Computed values

crystal  symmetry  system  theory  remark  result
Ti$_2$CN  No. 141  Cd diffusion by exchange with a vacancy, alloy with ordered site occupancy, diffusing atom at a Ti lattice site, forming a pair with a missing Ti atom  PBEsol on r2SCAN geometries  not checked against measurements; activation energies built on it missed their lab check  migration barrier in all three dimensions 4.31 eV; energy of the highest solute–vacancy exchange transition state above the lowest-energy solute–vacancy pair 1.48 eV
trinickel silicide  No. 221  Fe diffusing interstitially  RPBE on r2SCAN geometries  not checked against measurements  barrier to migration parallel to the (001) plane 0.36 eV; migration barrier in all three dimensions 1.15 eV; transition-state solution energy of Fe, highest saddle, vs. elemental bulk Fe 3.98 eV; E$_{int}$ − E$_{min}$, with E$_{int}$ for the true interstitial and E$_{min}$ for the lowest-energy form, on a host site 0.21 eV; direct interstitial hopping barrier (no intermediate substitutional configuration) 0.88 eV
Ta2AlC  P63/mmc  K migration by the vacancy mechanism, on Al's site, paired with a vacancy of Al  RPBE on r2SCAN geometries  not checked against measurements; a lower resting form in this method isn't counted; activation energies built on it missed their lab check  barrier to migration parallel to the (001) plane 0.94 eV; energy of the highest solute–vacancy exchange transition state above the lowest-energy solute–vacancy pair 0.94 eV
gold  No. 225  vacancy-mediated Nb diffusion on the Au sublattice, path: the lowest for long-range travel  RPBE  -  E$_m$ 1.49 eV
aluminum  No. 225  Ir diffusion by exchange with a vacancy, on the Al sublattice, in a pair with one Al vacancy  PBEsol on r2SCAN geometries  not checked against measurements  migration barrier in all three dimensions 1.60 eV; energy of the highest solute–vacancy exchange transition state above the lowest-energy solute–vacancy pair 1.60 eV; vacancy–solute binding energy, positive for attraction 0.04 eV
rhodium silicide  No. 62  W diffusion by exchange with a vacancy, Rh-site species + V_Rh pair, cell setting with b < a < c  RPBE on r2SCAN geometries  not checked against measurements; an upper bound; activation energies built on it missed their lab check  migration barrier E$_m$ (∥ [010]) 2.52 eV; in-plane (001) migration barrier, upper bound 2.68 eV; upper limit on the migration energy for diffusion in all three dimensions 3.29 eV; energy of the highest solute–vacancy exchange transition state above the lowest-energy solute–vacancy pair 2.25 eV
tungsten  No. 229  vacancy-mediated Pt diffusion on the W sublattice, path: the lowest for long-range travel  DFT-r2SCAN  -  E$_m$ 1.93 eV
ScAl  Pm-3m  Pd migration by the vacancy mechanism, on Al's site, paired with a vacancy of Al  DFT-r2SCAN  not checked against measurements; the whole cell distorts, so it may depend on the cell's size; an upper bound; activation energies built on it missed their lab check  migration barrier in all three dimensions 2.81 eV; energy of the highest solute–vacancy exchange transition state above the lowest-energy solute–vacancy pair 2.43 eV
Pd2Si  P-62m  Co migration by the interstitial mechanism  RPBE on r2SCAN geometries  not checked against measurements; the whole cell distorts, so it may depend on the cell's size  migration barrier in all three dimensions 1.47 eV; transition-state solution energy of Co, highest saddle, vs. elemental bulk Co 2.45 eV
Mo2C  Pbcn  Fe migration by the vacancy mechanism, on Mo's site, paired with a vacancy of Mo, axes a < c < b  optB86b-vdW on r2SCAN geometries  not checked against measurements; activation energies built on it missed their lab check  migration barrier E$_m$ (∥ [100]) 2.54 eV; upper limit on the migration energy for diffusion in all three dimensions 2.78 eV; energy of the highest solute–vacancy exchange transition state above the lowest-energy solute–vacancy pair 1.99 eV
rock-salt magnesia  -  Pd diffusing interstitially, path: the lowest for long-range travel, charge +2  DFT-HSE06  not checked against measurements  E$_m$ 1.00 eV; migration volume ΔV$_m$ = ∂E$_m$/∂P -2.1 Å³; lowest slope of migration energy vs. tensile biaxial strain in the (001) plane among hop orientations -87 meV/%; highest slope of migration energy vs. tensile biaxial strain in the (001) plane among hop orientations 87 meV/%; lowest (signed) strain coefficient of the migration energy among orientations, under uniaxial tension along [110] -62 meV/%; (∂E$_m$/∂ε)_max over orientations, uniaxial stress along [110], tension positive 45 meV/%
migration of the complex of substitutional Sn and a vacancy on Al sites along the Σ3 (111) symmetric tilt grain boundary about [1$\bar{1}$0] in CsCl-structured IrAl  -  -  RPBE  not checked against measurements  [1$\bar{1}$0] migration barrier 1.64 eV; [11$\bar{2}$] migration barrier 1.64 eV; lowest activation energy for migration along the boundary minus that in the bulk -0.59 eV; migration barrier in the easiest direction minus the bulk's, plus the segregation energy -0.99 eV
diffusion of the pair of substitutional S and a vacancy on Cu sites along the (101)[010] symmetric tilt grain boundary in θ-CuAl2  -  -  RPBE  not checked against measurements; the defect's lowest form includes an antisite, and might come apart; a path might leave an antisite behind; a lower structure of the clean boundary exists; a lower path may exist  [010] migration barrier 1.61 eV; [$\bar{1}$01] migration barrier 1.61 eV; lowest activation energy for migration along the boundary minus that in the bulk 0.55 eV; migration barrier in the easiest direction minus the bulk's, plus the segregation energy -0.16 eV
diffusion of the pair of substitutional As and a vacancy on Si sites in bulk MnP-type NiSi  -  -  DFT-PBEsol  not checked against measurements  migration energy barrier 1.58 eV
rhodium aluminide  No. 221  Zr diffusion by exchange with a vacancy, on the Al sublattice, in a pair with one Al vacancy  PBEsol on r2SCAN geometries  not checked against measurements; activation energies built on it missed their lab check  migration barrier in all three dimensions 2.39 eV; energy of the highest solute–vacancy exchange transition state above the lowest-energy solute–vacancy pair 2.39 eV
hafnium orthosilicate  No. 141  Ag diffusing interstitially, path: the lowest for long-range travel along one line, charge 0  DFT-PBEsol  not checked against measurements  E$_m$ 0.02 eV
ZrB2  P6/mmm  Ta migration by the vacancy mechanism, on Zr's site, paired with a vacancy of Zr  PBEsol on r2SCAN geometries  not checked against measurements; activation energies built on it missed their lab check  barrier to migration parallel to the (001) plane 7.12 eV; upper limit on the migration energy for diffusion in all three dimensions 8.57 eV; energy of the highest solute–vacancy exchange transition state above the lowest-energy solute–vacancy pair 7.12 eV
TiSi2  Cmcm  Au migration by the vacancy mechanism, on Si's site, paired with a vacancy of Si, axes a < c < b  RPBE on r2SCAN geometries  not checked against measurements; activation energies built on it missed their lab check  barrier to migration parallel to the (010) plane 0.93 eV; upper limit on the migration energy for diffusion in all three dimensions 2.19 eV; energy of the highest solute–vacancy exchange transition state above the lowest-energy solute–vacancy pair 0.93 eV
dinickel silicide  No. 62  Mn diffusion by exchange with a vacancy, Ni-site species + V_Ni pair, cell setting with b < a < c  optB86b-vdW on r2SCAN geometries  not checked against measurements; activation energies built on it missed their lab check  migration barrier E$_m$ (∥ [010]) 1.38 eV; in-plane (100) migration barrier, upper bound 1.57 eV; upper limit on the migration energy for diffusion in all three dimensions 1.65 eV; energy of the highest solute–vacancy exchange transition state above the lowest-energy solute–vacancy pair 1.65 eV
diffusion of the pair of substitutional Sb and a vacancy on Si sites along the (211) twin boundary in C11b WSi2  -  -  RPBE  not checked against measurements  [1$\bar{2}$0] migration barrier 2.21 eV; [21$\bar{5}$] migration barrier 2.21 eV; lowest activation energy for migration along the boundary minus that in the bulk 1.23 eV
tantalum monocarbide  No. 225  Fe diffusion by exchange with a vacancy, on the Ta sublattice, in a pair with one Ta vacancy  RPBE on r2SCAN geometries  not checked against measurements; activation energies built on it missed their lab check  migration barrier in all three dimensions 4.11 eV; energy of the highest solute–vacancy exchange transition state above the lowest-energy solute–vacancy pair 1.46 eV
diffusion of the As interstitial or interstitialcy along the Σ5 (210)[001] symmetric tilt grain boundary in diamond-cubic Si  -  defect charge 0  DFT-r2SCAN  not checked against measurements; a filled level lies in the conduction band, so the defect's own charge may not be the cell's  [001] migration barrier 0.92 eV; lowest activation energy for migration along the boundary minus that in the bulk 0.76 eV; migration barrier in the easiest direction minus the bulk's, plus the segregation energy -1.01 eV
Ni$_2$Al$_3$  No. 164  Nb diffusion by exchange with a vacancy, on the Al sublattice, in a pair with one Al vacancy  PBEsol on r2SCAN geometries  not checked against measurements; a lower resting form in this method isn't counted; a structure wasn't relaxed in its final electronic state; an upper bound; activation energies built on it missed their lab check  barrier to migration parallel to the (001) plane 0.80 eV; upper limit on the migration energy for diffusion in all three dimensions 1.15 eV; energy of the highest solute–vacancy exchange transition state above the lowest-energy solute–vacancy pair 0.75 eV
diffusion of the interstitial C along the coincidence interface of IrAl(110) with Ta-terminated WC-type TaN(0001)  -  9:16 surface unit cells, twist angle 5.9°, in-plane strain in TaN of -0.4% and -4.2%  DFT-PBEsol  the same calculation in r2SCAN missed its lab check; an idealized interface  [001] migration barrier 2.45 eV; [1$\bar{1}$0] migration barrier 2.45 eV; lowest activation energy for migration along the boundary minus that in the bulk 2.23 eV; migration barrier in the easiest direction minus the bulk's, plus the segregation energy -1.81 eV
vanadium mononitride  No. 187  Ti diffusion by exchange with a vacancy, on the V sublattice, in a pair with one V vacancy  DFT-r2SCAN  not checked against measurements; activation energies built on it missed their lab check  barrier to migration parallel to the (001) plane 2.49 eV; upper limit on the migration energy for diffusion in all three dimensions 2.73 eV; energy of the highest solute–vacancy exchange transition state above the lowest-energy solute–vacancy pair 2.04 eV
MoC  P-6m2  Ni migration by the vacancy mechanism, on Mo's site, paired with a vacancy of Mo  optB86b-vdW on r2SCAN geometries  not checked against measurements; activation energies built on it missed their lab check  barrier to migration parallel to the (001) plane 2.85 eV; upper limit on the migration energy for diffusion in all three dimensions 3.38 eV; energy of the highest solute–vacancy exchange transition state above the lowest-energy solute–vacancy pair 1.99 eV
osmium  No. 194  Mg diffusion by exchange with a vacancy, on the Os sublattice, in a pair with one Os vacancy  PBEsol on r2SCAN geometries  not checked against measurements  barrier to migration parallel to the (001) plane 3.26 eV; upper limit on the migration energy for diffusion in all three dimensions 3.36 eV; energy of the highest solute–vacancy exchange transition state above the lowest-energy solute–vacancy pair 1.05 eV; vacancy–solute binding energy, positive for attraction 0.41 eV
molybdenum phosphide  No. 187  La diffusion by exchange with a vacancy, on the Mo sublattice, in a pair with one Mo vacancy  RPBE on r2SCAN geometries  not checked against measurements; a structure wasn't relaxed in its final electronic state; a saddle isn't fully relaxed; an upper bound; activation energies built on it missed their lab check  barrier to migration parallel to the (001) plane 3.82 eV; upper limit on the migration energy for diffusion in all three dimensions 5.20 eV; energy of the highest solute–vacancy exchange transition state above the lowest-energy solute–vacancy pair 1.17 eV
Ta$_5$N$_6$  No. 193  Ru diffusing interstitially  DFT-r2SCAN  not checked against measurements; the ideal crystal is unstable in this method; a lower path may be missing; may be a little too low, as the path may rely on the cell's periodic images  barrier to migration parallel to the (001) plane 3.24 eV; upper limit on the migration energy for diffusion in all three dimensions 4.67 eV; transition-state solution energy of Ru, highest saddle, vs. elemental bulk Ru 7.49 eV
Ti  P63/mmc  Be migration by the vacancy mechanism, on Ti's site, paired with a vacancy of Ti  RPBE on r2SCAN geometries  not checked against measurements  barrier to migration parallel to the (001) plane 0.94 eV; upper limit on the migration energy for diffusion in all three dimensions 1.11 eV; energy of the highest solute–vacancy exchange transition state above the lowest-energy solute–vacancy pair 0.94 eV; vacancy–solute binding energy, positive for attraction 0.01 eV
diffusion of the pair of substitutional In and a vacancy on Al sites along the Σ5 (310)[001] symmetric tilt grain boundary in L12 Al3Sc  -  -  DFT-r2SCAN  not checked against measurements  [001] migration barrier 1.38 eV; [1$\bar{3}$0] migration barrier 2.28 eV; lowest activation energy for migration along the boundary minus that in the bulk 0.23 eV; migration barrier in the easiest direction minus the bulk's, plus the segregation energy -1.10 eV
Mo3Al  Pm-3n  Sc migration by the vacancy mechanism, on Mo's site, paired with a vacancy of Mo  DFT-r2SCAN  not checked against measurements; an upper bound; activation energies built on it missed their lab check  migration barrier E$_m$ (∥ [010]) 4.02 eV; upper limit on the migration energy for diffusion in all three dimensions 4.15 eV; energy of the highest solute–vacancy exchange transition state above the lowest-energy solute–vacancy pair 2.84 eV